Computed values

With DFT (r2SCAN), we obtain for the (001) surface of Cu7RuV8O32 in C2/m a surface formation energy of 0.15 J/m².